Relaxed structures from a DFT study of these cases:
- a 2-atom Pd cluster on TiN(111), with a full layer of F in the places of the next N
- a single Pd adatom on TiN(111), with a full layer of F in the places of the next N
- a 3-atom Pd cluster on TiN(111), with a full layer of F in the places of the next N
- a 4-atom Pd cluster on TiN(111), with a full layer of F in the places of the next N
- a 5-atom Pd cluster on TiN(111), with a full layer of F in the places of the next N
- a 6-atom Pd cluster on TiN(111), with a full layer of F in the places of the next N

They can include metastable forms and reference structures, such as a clean host or a free molecule. Learned potentials proposed many of the starting structures, and made any amorphous part.

A slab (F12N36O12PdTi48), relaxed in r2SCAN+rVV10 with the first 48 atoms held:
109
Lattice="10.3475 0 0 -5.1737 8.9612 0 0 0 27.9" pbc="T T F"
O 1.725 0 2
O 6.898 0 2
O -0.862 1.494 2
O 4.311 1.494 2
O 1.725 2.987 2
O 6.898 2.987 2
O -0.862 4.481 2
O 4.311 4.481 2
O -3.449 5.974 2
O 1.725 5.974 2
O -0.862 7.468 2
O 4.311 7.468 2
Ti 3.449 0 2.95
Ti 8.623 0 2.95
Ti 0.862 1.494 2.95
Ti 6.036 1.494 2.95
Ti -1.725 2.987 2.95
Ti 3.449 2.987 2.95
Ti 0.862 4.481 2.95
Ti 6.036 4.481 2.95
Ti -1.725 5.974 2.95
Ti 3.449 5.974 2.95
Ti -4.312 7.468 2.95
Ti 0.862 7.468 2.95
N 0 0 4.17
N 5.174 0 4.17
N 2.587 1.494 4.17
N 7.761 1.494 4.17
N 0 2.987 4.17
N 5.174 2.987 4.17
N -2.587 4.481 4.17
N 2.587 4.481 4.17
N 0 5.974 4.17
N 5.174 5.974 4.17
N -2.587 7.468 4.17
N 2.587 7.468 4.17
Ti 1.725 0 5.389
Ti 6.898 0 5.389
Ti -0.862 1.494 5.389
Ti 4.311 1.494 5.389
Ti 1.725 2.987 5.389
Ti 6.898 2.987 5.389
Ti -0.862 4.481 5.389
Ti 4.311 4.481 5.389
Ti -3.449 5.974 5.389
Ti 1.725 5.974 5.389
Ti -0.862 7.468 5.389
Ti 4.311 7.468 5.389
N 8.626 0.003 6.616
N 0.866 1.494 6.632
N 6.037 1.498 6.616
N -1.724 2.988 6.621
N 3.447 2.992 6.626
N 0.863 4.485 6.625
N 6.034 4.484 6.632
N -1.722 5.977 6.625
N 3.447 5.969 6.624
N -4.306 7.468 6.626
N 0.862 7.467 6.631
N -1.728 8.957 6.624
Ti 7.753 1.48 7.848
Ti 5.167 0.018 7.857
Ti 2.599 1.491 7.88
Ti 0.01 3.001 7.858
Ti 5.171 2.983 7.87
Ti -2.58 4.497 7.859
Ti 2.576 4.478 7.868
Ti 0.003 5.98 7.883
Ti 5.166 5.984 7.879
Ti -2.584 7.457 7.868
Ti 2.606 7.471 7.856
Ti 5.171 8.957 7.87
N 4.307 1.502 9.027
N -0.865 4.476 9.042
N 4.321 7.468 9.027
N 1.726 0.022 9.111
N 6.906 0.014 9.072
N 9.483 1.491 9.091
N 1.74 3.007 9.106
N 6.897 2.984 9.091
N 4.33 4.494 9.111
N 1.694 5.926 9.119
N -3.44 5.997 9.106
N -0.889 7.417 9.119
Ti 8.614 2.972 10.119
Ti 3.509 0.024 10.153
Ti 5.975 1.484 10.164
Ti 0.863 1.559 10.229
Ti 3.493 2.96 10.172
Ti 6.092 4.514 10.229
Ti 3.44 6.038 10.153
Ti 0.874 7.487 10.151
Ti 5.99 7.492 10.172
Ti 3.471 8.904 10.164
Ti 0.763 4.398 10.277
Ti -1.746 5.847 10.276
F -0.003 0.031 11.442
F 2.671 1.439 11.413
F 7.731 1.443 11.355
F 5.202 3 11.442
F 2.631 4.519 11.354
F 5.084 6.019 11.413
F -2.576 7.525 11.354
F 2.574 7.482 11.44
F 0.019 8.957 11.44
F 0.082 6.116 11.46
F 0.662 2.888 11.827
F 7.344 5.004 11.827
Pd -1.22 3.86 12.314

A slab (F12N36O12PdTi48), relaxed in r2SCAN+rVV10 with the first 48 atoms held:
109
Lattice="10.3475 0 0 -5.1737 8.9612 0 0 0 27.9" pbc="T T F"
O 1.725 0 2
O 6.898 0 2
O -0.862 1.494 2
O 4.311 1.494 2
O 1.725 2.987 2
O 6.898 2.987 2
O -0.862 4.481 2
O 4.311 4.481 2
O -3.449 5.974 2
O 1.725 5.974 2
O -0.862 7.468 2
O 4.311 7.468 2
Ti 3.449 0 2.95
Ti 8.623 0 2.95
Ti 0.862 1.494 2.95
Ti 6.036 1.494 2.95
Ti -1.725 2.987 2.95
Ti 3.449 2.987 2.95
Ti 0.862 4.481 2.95
Ti 6.036 4.481 2.95
Ti -1.725 5.974 2.95
Ti 3.449 5.974 2.95
Ti -4.312 7.468 2.95
Ti 0.862 7.468 2.95
N 0 0 4.17
N 5.174 0 4.17
N 2.587 1.494 4.17
N 7.761 1.494 4.17
N 0 2.987 4.17
N 5.174 2.987 4.17
N -2.587 4.481 4.17
N 2.587 4.481 4.17
N 0 5.974 4.17
N 5.174 5.974 4.17
N -2.587 7.468 4.17
N 2.587 7.468 4.17
Ti 1.725 0 5.389
Ti 6.898 0 5.389
Ti -0.862 1.494 5.389
Ti 4.311 1.494 5.389
Ti 1.725 2.987 5.389
Ti 6.898 2.987 5.389
Ti -0.862 4.481 5.389
Ti 4.311 4.481 5.389
Ti -3.449 5.974 5.389
Ti 1.725 5.974 5.389
Ti -0.862 7.468 5.389
Ti 4.311 7.468 5.389
N 0.865 1.498 6.627
N 6.039 1.489 6.625
N -1.72 2.994 6.618
N 3.446 2.989 6.621
N 0.865 4.481 6.63
N 6.037 4.48 6.622
N -1.726 5.976 6.624
N 3.442 5.975 6.62
N -4.309 7.471 6.624
N 0.865 7.469 6.629
N -1.721 8.957 6.621
N 3.446 8.959 6.621
Ti 7.773 1.503 7.847
Ti 5.169 0 7.887
Ti 10.341 0.008 7.873
Ti 2.597 1.484 7.851
Ti -0.003 2.989 7.879
Ti 5.169 2.979 7.865
Ti 2.59 4.482 7.882
Ti 7.758 4.473 7.861
Ti 0.005 5.979 7.865
Ti 5.166 5.976 7.852
Ti -2.585 7.478 7.87
Ti 2.587 7.464 7.88
N 1.728 0.009 9.087
N -0.858 1.505 9.055
N 4.314 1.467 9.063
N 1.719 3.021 9.115
N 6.91 2.991 9.069
N -0.857 4.483 9.085
N 4.306 4.479 9.056
N -3.438 5.982 9.096
N 1.735 5.978 9.102
N -0.863 7.464 9.088
N 4.299 7.474 9.06
N 1.702 8.916 9.127
Ti 3.496 2.958 10.147
Ti 3.454 0.001 10.188
Ti 8.643 0.032 10.151
Ti 0.851 1.504 10.164
Ti 6.041 1.511 10.152
Ti -1.711 2.972 10.168
Ti 6.008 4.475 10.15
Ti -1.696 5.953 10.164
Ti 3.483 5.972 10.171
Ti 5.995 7.484 10.159
Ti 0.838 4.563 10.263
Ti 0.802 7.354 10.293
F 10.325 0.026 11.423
F 5.218 0.111 11.444
F 2.589 1.51 11.409
F 7.761 1.498 11.413
F 0.004 2.987 11.442
F 5.193 2.989 11.425
F 2.721 4.392 11.377
F 7.706 4.439 11.395
F 5.194 5.976 11.425
F 2.669 7.535 11.384
F -2.814 7.651 11.55
F 0.9 5.857 11.887
Pd -0.991 6.655 12.387

A slab (F12N36O12PdTi48), relaxed in RPBE with the first 48 atoms held:
109
Lattice="10.3475 0 0 -5.1737 8.9612 0 0 0 27.9" pbc="T T F"
O 1.725 0 2
O 6.898 0 2
O -0.862 1.494 2
O 4.311 1.494 2
O 1.725 2.987 2
O 6.898 2.987 2
O -0.862 4.481 2
O 4.311 4.481 2
O -3.449 5.974 2
O 1.725 5.974 2
O -0.862 7.468 2
O 4.311 7.468 2
Ti 3.449 0 2.95
Ti 8.623 0 2.95
Ti 0.862 1.494 2.95
Ti 6.036 1.494 2.95
Ti -1.725 2.987 2.95
Ti 3.449 2.987 2.95
Ti 0.862 4.481 2.95
Ti 6.036 4.481 2.95
Ti -1.725 5.974 2.95
Ti 3.449 5.974 2.95
Ti -4.312 7.468 2.95
Ti 0.862 7.468 2.95
N 0 0 4.17
N 5.174 0 4.17
N 2.587 1.494 4.17
N 7.761 1.494 4.17
N 0 2.987 4.17
N 5.174 2.987 4.17
N -2.587 4.481 4.17
N 2.587 4.481 4.17
N 0 5.974 4.17
N 5.174 5.974 4.17
N -2.587 7.468 4.17
N 2.587 7.468 4.17
Ti 1.725 0 5.389
Ti 6.898 0 5.389
Ti -0.862 1.494 5.389
Ti 4.311 1.494 5.389
Ti 1.725 2.987 5.389
Ti 6.898 2.987 5.389
Ti -0.862 4.481 5.389
Ti 4.311 4.481 5.389
Ti -3.449 5.974 5.389
Ti 1.725 5.974 5.389
Ti -0.862 7.468 5.389
Ti 4.311 7.468 5.389
N 8.625 0.004 6.651
N 0.865 1.495 6.665
N 6.038 1.497 6.651
N -1.724 2.988 6.656
N 3.447 2.992 6.659
N 0.863 4.484 6.658
N 6.036 4.484 6.665
N -1.722 5.977 6.659
N 3.448 5.969 6.658
N -4.306 7.468 6.659
N 0.861 7.466 6.665
N -1.728 8.957 6.658
Ti 5.169 0.017 7.903
Ti 2.597 1.493 7.928
Ti 7.756 1.485 7.907
Ti 0.008 3.001 7.912
Ti 5.173 2.984 7.918
Ti -2.579 4.495 7.912
Ti 2.573 4.478 7.923
Ti 0.001 5.976 7.937
Ti 5.168 5.983 7.927
Ti -2.583 7.455 7.923
Ti 2.603 7.472 7.903
Ti 5.172 8.959 7.918
N 6.905 0.012 9.15
N 4.31 1.501 9.096
N -0.866 4.473 9.125
N 4.319 7.471 9.096
N 1.728 0.02 9.185
N -0.86 1.495 9.173
N 1.737 3.006 9.188
N 6.898 2.99 9.173
N 4.327 4.494 9.185
N 1.695 5.93 9.196
N -3.439 5.995 9.188
N -0.886 7.42 9.196
Ti 3.508 0.03 10.246
Ti 8.619 2.979 10.23
Ti 3.446 6.04 10.246
Ti 0.87 7.481 10.249
Ti 0.869 1.55 10.326
Ti 5.979 1.486 10.259
Ti 3.496 2.956 10.266
Ti 6.081 4.514 10.326
Ti 5.986 7.492 10.265
Ti 3.471 8.907 10.259
Ti 0.764 4.404 10.375
Ti -1.741 5.851 10.375
F 7.727 1.435 11.506
F 2.648 4.527 11.497
F -2.577 7.543 11.497
F -0.005 0.029 11.592
F 5.195 0.002 11.582
F 2.699 1.43 11.563
F 5.201 2.997 11.593
F 5.063 6.04 11.563
F 0.085 6.122 11.619
F 2.577 7.487 11.582
F 0.683 2.866 11.967
F 7.314 5.01 11.966
Pd -1.242 3.821 12.511

A slab (F12N36O12PdTi48), relaxed in PBEsol with the first 48 atoms held:
109
Lattice="10.3475 0 0 -5.1737 8.9612 0 0 0 27.9" pbc="T T F"
O 1.725 0 2
O 6.898 0 2
O -0.862 1.494 2
O 4.311 1.494 2
O 1.725 2.987 2
O 6.898 2.987 2
O -0.862 4.481 2
O 4.311 4.481 2
O -3.449 5.974 2
O 1.725 5.974 2
O -0.862 7.468 2
O 4.311 7.468 2
Ti 3.449 0 2.95
Ti 8.623 0 2.95
Ti 0.862 1.494 2.95
Ti 6.036 1.494 2.95
Ti -1.725 2.987 2.95
Ti 3.449 2.987 2.95
Ti 0.862 4.481 2.95
Ti 6.036 4.481 2.95
Ti -1.725 5.974 2.95
Ti 3.449 5.974 2.95
Ti -4.312 7.468 2.95
Ti 0.862 7.468 2.95
N 0 0 4.17
N 5.174 0 4.17
N 2.587 1.494 4.17
N 7.761 1.494 4.17
N 0 2.987 4.17
N 5.174 2.987 4.17
N -2.587 4.481 4.17
N 2.587 4.481 4.17
N 0 5.974 4.17
N 5.174 5.974 4.17
N -2.587 7.468 4.17
N 2.587 7.468 4.17
Ti 1.725 0 5.389
Ti 6.898 0 5.389
Ti -0.862 1.494 5.389
Ti 4.311 1.494 5.389
Ti 1.725 2.987 5.389
Ti 6.898 2.987 5.389
Ti -0.862 4.481 5.389
Ti 4.311 4.481 5.389
Ti -3.449 5.974 5.389
Ti 1.725 5.974 5.389
Ti -0.862 7.468 5.389
Ti 4.311 7.468 5.389
N 8.627 0 6.604
N 0.865 1.494 6.617
N 6.034 1.497 6.604
N -1.724 2.989 6.609
N 3.448 2.991 6.612
N 0.865 4.483 6.614
N 6.035 4.484 6.617
N -1.724 5.978 6.614
N 3.447 5.97 6.612
N -4.307 7.469 6.612
N 0.861 7.466 6.617
N -1.728 8.957 6.612
Ti 0.001 0 7.849
Ti 5.167 0.009 7.837
Ti 2.596 1.493 7.85
Ti 7.752 1.479 7.818
Ti 0.012 2.998 7.842
Ti 5.174 2.988 7.849
Ti -2.583 4.496 7.842
Ti 2.581 4.478 7.848
Ti 5.169 5.982 7.849
Ti -2.586 7.462 7.848
Ti 2.598 7.467 7.837
Ti -0.001 5.973 7.855
N 6.904 0.011 9.032
N 4.31 1.502 9.014
N -0.868 4.471 9.028
N 4.319 7.47 9.014
N 1.727 0.017 9.069
N -0.855 1.492 9.055
N 1.733 3.005 9.073
N 6.894 2.993 9.055
N 4.325 4.492 9.069
N 1.696 5.934 9.083
N -3.438 5.99 9.073
N -0.882 7.423 9.083
Ti 3.492 0.017 10.109
Ti 6.001 1.488 10.114
Ti 3.476 2.971 10.127
Ti 8.603 2.953 10.061
Ti 3.442 6.02 10.109
Ti 0.875 7.489 10.109
Ti 6.008 7.483 10.127
Ti 3.461 8.928 10.114
Ti 0.879 1.532 10.173
Ti 0.791 4.431 10.211
Ti 6.061 4.515 10.173
Ti -1.732 5.887 10.211
F 7.73 1.44 11.336
F 2.634 4.519 11.336
F -2.577 7.528 11.336
F -0.003 0.016 11.389
F 5.189 0.009 11.383
F 2.671 1.444 11.373
F 5.189 2.992 11.389
F 5.088 6.023 11.373
F 0.093 6.135 11.429
F 2.587 7.486 11.383
F 0.638 2.89 11.756
F 7.356 4.986 11.757
Pd -1.199 3.899 12.204

A slab (F12N36O12Pd2Ti48), relaxed in r2SCAN+rVV10 with the first 48 atoms held:
110
Lattice="10.3475 0 0 -5.1737 8.9612 0 0 0 27.9" pbc="T T F"
O 1.725 0 2
O 6.898 0 2
O -0.862 1.494 2
O 4.311 1.494 2
O 1.725 2.987 2
O 6.898 2.987 2
O -0.862 4.481 2
O 4.311 4.481 2
O -3.449 5.974 2
O 1.725 5.974 2
O -0.862 7.468 2
O 4.311 7.468 2
Ti 3.449 0 2.95
Ti 8.623 0 2.95
Ti 0.862 1.494 2.95
Ti 6.036 1.494 2.95
Ti -1.725 2.987 2.95
Ti 3.449 2.987 2.95
Ti 0.862 4.481 2.95
Ti 6.036 4.481 2.95
Ti -1.725 5.974 2.95
Ti 3.449 5.974 2.95
Ti -4.312 7.468 2.95
Ti 0.862 7.468 2.95
N 0 0 4.17
N 5.174 0 4.17
N 2.587 1.494 4.17
N 7.761 1.494 4.17
N 0 2.987 4.17
N 5.174 2.987 4.17
N -2.587 4.481 4.17
N 2.587 4.481 4.17
N 0 5.974 4.17
N 5.174 5.974 4.17
N -2.587 7.468 4.17
N 2.587 7.468 4.17
Ti 1.725 0 5.389
Ti 6.898 0 5.389
Ti -0.862 1.494 5.389
Ti 4.311 1.494 5.389
Ti 1.725 2.987 5.389
Ti 6.898 2.987 5.389
Ti -0.862 4.481 5.389
Ti 4.311 4.481 5.389
Ti -3.449 5.974 5.389
Ti 1.725 5.974 5.389
Ti -0.862 7.468 5.389
Ti 4.311 7.468 5.389
N 3.449 0.003 6.629
N 8.627 0.01 6.625
N 0.866 1.499 6.632
N 6.024 1.494 6.618
N -1.719 2.985 6.615
N 3.446 2.987 6.636
N 0.869 4.472 6.616
N 6.028 4.485 6.623
N -1.727 5.98 6.626
N 3.452 5.972 6.615
N -4.304 7.478 6.62
N 0.862 7.475 6.623
Ti 7.738 1.512 7.843
Ti 0.018 5.96 7.843
Ti 5.176 6.001 7.845
Ti 5.166 0.008 7.874
Ti 2.587 1.482 7.888
Ti -0.002 2.998 7.879
Ti 5.178 2.981 7.871
Ti 2.582 4.492 7.875
Ti 7.755 4.463 7.853
Ti -2.587 7.48 7.878
Ti 2.599 7.461 7.858
Ti -5.167 8.96 7.87
N 6.877 2.982 9.022
N -0.853 4.464 9.045
N 1.734 5.96 9.036
N 4.332 7.483 9.039
N 1.74 0.01 9.107
N 6.895 0.015 9.079
N -0.82 1.508 9.127
N 4.301 1.487 9.119
N 1.716 2.998 9.118
N 4.284 4.458 9.128
N 6.886 5.983 9.085
N -0.868 7.479 9.112
Ti 8.549 3.014 10.14
Ti -1.705 5.916 10.137
Ti 3.437 6.049 10.138
Ti 0.905 7.423 10.145
Ti 6.038 1.544 10.174
Ti 6.058 4.448 10.155
Ti 0.845 4.534 10.182
Ti 6.01 7.51 10.179
Ti 3.461 8.947 10.15
Ti 3.422 0.046 10.296
Ti 0.98 1.49 10.315
Ti 3.392 2.905 10.3
F 7.769 1.497 11.388
F -0.204 3.072 11.358
F 7.745 4.486 11.43
F 2.621 4.719 11.383
F -0.021 6.009 11.444
F 5.166 5.976 11.361
F -2.641 7.241 11.381
F 2.595 7.501 11.428
F 0.195 8.916 11.359
F 10.268 0.004 11.457
F 5.203 3.045 11.456
F 1.997 2.552 11.77
Pd 2.926 0.833 12.555
Pd -1.222 7.742 13.495

A slab (F12N36O12Pd2Ti48), relaxed in r2SCAN+rVV10 with the first 48 atoms held:
110
Lattice="10.3475 0 0 -5.1737 8.9612 0 0 0 27.9" pbc="T T F"
O 1.725 0 2
O 6.898 0 2
O -0.862 1.494 2
O 4.311 1.494 2
O 1.725 2.987 2
O 6.898 2.987 2
O -0.862 4.481 2
O 4.311 4.481 2
O -3.449 5.974 2
O 1.725 5.974 2
O -0.862 7.468 2
O 4.311 7.468 2
Ti 3.449 0 2.95
Ti 8.623 0 2.95
Ti 0.862 1.494 2.95
Ti 6.036 1.494 2.95
Ti -1.725 2.987 2.95
Ti 3.449 2.987 2.95
Ti 0.862 4.481 2.95
Ti 6.036 4.481 2.95
Ti -1.725 5.974 2.95
Ti 3.449 5.974 2.95
Ti -4.312 7.468 2.95
Ti 0.862 7.468 2.95
N 0 0 4.17
N 5.174 0 4.17
N 2.587 1.494 4.17
N 7.761 1.494 4.17
N 0 2.987 4.17
N 5.174 2.987 4.17
N -2.587 4.481 4.17
N 2.587 4.481 4.17
N 0 5.974 4.17
N 5.174 5.974 4.17
N -2.587 7.468 4.17
N 2.587 7.468 4.17
Ti 1.725 0 5.389
Ti 6.898 0 5.389
Ti -0.862 1.494 5.389
Ti 4.311 1.494 5.389
Ti 1.725 2.987 5.389
Ti 6.898 2.987 5.389
Ti -0.862 4.481 5.389
Ti 4.311 4.481 5.389
Ti -3.449 5.974 5.389
Ti 1.725 5.974 5.389
Ti -0.862 7.468 5.389
Ti 4.311 7.468 5.389
N 3.45 0.001 6.619
N 8.622 0.004 6.623
N 0.864 1.497 6.629
N 6.039 1.496 6.622
N -1.724 2.988 6.619
N 3.448 2.992 6.624
N 0.867 4.482 6.623
N 6.037 4.485 6.63
N -1.725 5.978 6.623
N 3.45 5.975 6.62
N -4.308 7.469 6.623
N 0.864 7.471 6.629
Ti 5.168 0.009 7.87
Ti 2.597 1.492 7.871
Ti 7.763 1.5 7.869
Ti -0.006 2.995 7.87
Ti 5.171 2.982 7.87
Ti -2.578 4.479 7.871
Ti 2.59 4.489 7.873
Ti -0.002 5.968 7.869
Ti 5.167 5.983 7.873
Ti -2.584 7.474 7.869
Ti 2.597 7.465 7.87
Ti 5.171 8.955 7.869
N 6.902 0.007 9.099
N 4.313 1.491 9.051
N 9.478 1.497 9.091
N 1.729 2.996 9.102
N 6.905 2.981 9.087
N -0.865 4.48 9.05
N 4.303 4.487 9.099
N -3.446 5.982 9.101
N 1.731 5.969 9.092
N -0.869 7.472 9.091
N 4.313 7.467 9.056
N -3.441 8.958 9.086
Ti 3.463 0.031 10.171
Ti 0.861 1.485 10.169
Ti 6.003 1.503 10.17
Ti -1.711 3.018 10.171
Ti 3.477 2.954 10.171
Ti 0.817 4.493 10.17
Ti 6.039 4.468 10.168
Ti -1.699 5.948 10.173
Ti 3.463 6.007 10.174
Ti 0.855 7.459 10.165
Ti 6.006 7.488 10.17
Ti 3.478 8.94 10.168
F 2.579 1.502 11.439
F 7.762 1.492 11.384
F 0.009 2.981 11.428
F 2.568 4.47 11.384
F 7.75 4.487 11.439
F 5.206 5.979 11.435
F -2.583 7.471 11.382
F 0.014 8.955 11.432
F 0.001 0.012 11.454
F 5.189 2.988 11.471
F 0.012 5.991 11.455
F 2.566 7.491 11.472
Pd 4.158 4.616 13.495
Pd 2.805 6.814 13.724

A slab (F12N36O12Pd2Ti48, net moment 0.9 μB), relaxed in r2SCAN+rVV10 with the first 48 atoms held:
110
Lattice="10.3475 0 0 -5.1737 8.9612 0 0 0 27.9" pbc="T T F"
O 1.725 0 2
O 6.898 0 2
O -0.862 1.494 2
O 4.311 1.494 2
O 1.725 2.987 2
O 6.898 2.987 2
O -0.862 4.481 2
O 4.311 4.481 2
O -3.449 5.974 2
O 1.725 5.974 2
O -0.862 7.468 2
O 4.311 7.468 2
Ti 3.449 0 2.95
Ti 8.623 0 2.95
Ti 0.862 1.494 2.95
Ti 6.036 1.494 2.95
Ti -1.725 2.987 2.95
Ti 3.449 2.987 2.95
Ti 0.862 4.481 2.95
Ti 6.036 4.481 2.95
Ti -1.725 5.974 2.95
Ti 3.449 5.974 2.95
Ti -4.312 7.468 2.95
Ti 0.862 7.468 2.95
N 0 0 4.17
N 5.174 0 4.17
N 2.587 1.494 4.17
N 7.761 1.494 4.17
N 0 2.987 4.17
N 5.174 2.987 4.17
N -2.587 4.481 4.17
N 2.587 4.481 4.17
N 0 5.974 4.17
N 5.174 5.974 4.17
N -2.587 7.468 4.17
N 2.587 7.468 4.17
Ti 1.725 0 5.389
Ti 6.898 0 5.389
Ti -0.862 1.494 5.389
Ti 4.311 1.494 5.389
Ti 1.725 2.987 5.389
Ti 6.898 2.987 5.389
Ti -0.862 4.481 5.389
Ti 4.311 4.481 5.389
Ti -3.449 5.974 5.389
Ti 1.725 5.974 5.389
Ti -0.862 7.468 5.389
Ti 4.311 7.468 5.389
N 3.446 0.002 6.634
N 8.629 0.002 6.616
N 0.866 1.491 6.634
N 6.023 1.496 6.62
N -1.721 2.981 6.623
N 3.448 2.986 6.63
N 0.871 4.47 6.619
N 6.035 4.475 6.623
N -1.726 5.98 6.616
N 3.445 5.971 6.623
N -4.306 7.478 6.619
N 0.855 7.468 6.623
Ti 7.745 1.483 7.833
Ti -0.001 5.956 7.832
Ti 5.181 5.987 7.833
Ti 5.173 0.005 7.88
Ti 2.59 1.5 7.876
Ti 0.005 2.988 7.879
Ti 5.165 2.985 7.883
Ti -2.574 4.483 7.862
Ti 2.588 4.473 7.883
Ti -2.591 7.463 7.885
Ti 2.583 7.481 7.861
Ti 5.172 8.956 7.886
N 6.875 0.002 9.031
N -0.851 4.46 9.028
N -3.438 5.988 9.05
N 4.32 7.486 9.048
N -0.815 1.482 9.121
N 4.298 1.502 9.126
N 1.737 2.98 9.127
N 6.895 2.979 9.07
N 4.304 4.469 9.104
N 1.719 5.968 9.07
N -0.894 7.503 9.12
N -3.453 8.955 9.114
Ti -1.721 2.989 10.146
Ti 6.062 4.524 10.139
Ti -1.698 5.912 10.134
Ti 3.475 6.023 10.136
Ti 0.865 7.473 10.148
Ti 3.382 8.95 10.136
Ti 6.05 1.462 10.171
Ti 0.821 4.477 10.168
Ti 6.013 7.425 10.188
Ti 3.386 0.091 10.31
Ti 0.977 1.484 10.314
Ti 3.427 2.946 10.303
F 7.767 1.493 11.395
F -0.073 2.998 11.433
F 5.394 3.035 11.365
F -2.573 4.459 11.399
F 2.508 4.712 11.36
F 5.16 5.949 11.442
F -0.004 5.98 11.395
F -2.543 7.218 11.379
F 2.566 7.465 11.403
F 0.043 8.906 11.434
F 4.942 8.877 11.378
F 1.967 0.402 11.763
Pd 2.925 2.113 12.543
Pd 3.956 4.106 13.544

A slab (F12N36O12Pd2Ti48, net moment 2 μB), relaxed in r2SCAN+rVV10 with the first 48 atoms held:
110
Lattice="10.3475 0 0 -5.1737 8.9612 0 0 0 27.9" pbc="T T F"
O 1.725 0 2
O 6.898 0 2
O -0.862 1.494 2
O 4.311 1.494 2
O 1.725 2.987 2
O 6.898 2.987 2
O -0.862 4.481 2
O 4.311 4.481 2
O -3.449 5.974 2
O 1.725 5.974 2
O -0.862 7.468 2
O 4.311 7.468 2
Ti 3.449 0 2.95
Ti 8.623 0 2.95
Ti 0.862 1.494 2.95
Ti 6.036 1.494 2.95
Ti -1.725 2.987 2.95
Ti 3.449 2.987 2.95
Ti 0.862 4.481 2.95
Ti 6.036 4.481 2.95
Ti -1.725 5.974 2.95
Ti 3.449 5.974 2.95
Ti -4.312 7.468 2.95
Ti 0.862 7.468 2.95
N 0 0 4.17
N 5.174 0 4.17
N 2.587 1.494 4.17
N 7.761 1.494 4.17
N 0 2.987 4.17
N 5.174 2.987 4.17
N -2.587 4.481 4.17
N 2.587 4.481 4.17
N 0 5.974 4.17
N 5.174 5.974 4.17
N -2.587 7.468 4.17
N 2.587 7.468 4.17
Ti 1.725 0 5.389
Ti 6.898 0 5.389
Ti -0.862 1.494 5.389
Ti 4.311 1.494 5.389
Ti 1.725 2.987 5.389
Ti 6.898 2.987 5.389
Ti -0.862 4.481 5.389
Ti 4.311 4.481 5.389
Ti -3.449 5.974 5.389
Ti 1.725 5.974 5.389
Ti -0.862 7.468 5.389
Ti 4.311 7.468 5.389
N 8.621 0.001 6.625
N 0.862 1.494 6.63
N 6.038 1.493 6.623
N 3.447 2.99 6.625
N 8.622 2.985 6.621
N 0.865 4.48 6.624
N 6.036 4.482 6.63
N -1.726 5.976 6.624
N 3.448 5.973 6.624
N -4.31 7.467 6.624
N 0.863 7.468 6.631
N -1.725 8.96 6.621
Ti 5.168 0.008 7.873
Ti 2.595 1.49 7.873
Ti 7.76 1.497 7.872
Ti -0.007 2.994 7.871
Ti 5.17 2.981 7.872
Ti -2.578 4.478 7.873
Ti 2.588 4.486 7.876
Ti -0.002 5.967 7.874
Ti 5.166 5.981 7.877
Ti -2.585 7.471 7.869
Ti 2.597 7.464 7.876
Ti 5.17 8.953 7.874
N -0.865 4.479 9.05
N 6.901 0.006 9.098
N 4.313 1.49 9.05
N 9.478 1.496 9.088
N 1.728 2.995 9.096
N 6.905 2.978 9.085
N 4.303 4.485 9.098
N -3.448 5.981 9.095
N 1.731 5.967 9.095
N -0.871 7.469 9.088
N 4.312 7.465 9.06
N -3.442 8.957 9.084
Ti 3.462 0.029 10.172
Ti 0.861 1.486 10.168
Ti 6.001 1.504 10.174
Ti -1.711 3.016 10.172
Ti 3.474 2.951 10.17
Ti 0.818 4.488 10.173
Ti 6.041 4.467 10.166
Ti -1.703 5.946 10.172
Ti 3.463 6.003 10.185
Ti 0.852 7.459 10.167
Ti 6.008 7.485 10.172
Ti 3.476 8.94 10.171
F 0.004 0.014 11.444
F 2.578 1.495 11.433
F 7.76 1.493 11.385
F 0.004 2.977 11.426
F 2.566 4.449 11.375
F 7.751 4.482 11.433
F 0.002 5.987 11.444
F 5.22 5.97 11.421
F -2.583 7.469 11.381
F 0.008 8.954 11.43
F 5.177 2.999 11.459
F 2.56 7.498 11.452
Pd 4.016 4.862 13.672
Pd 2.757 6.953 13.912
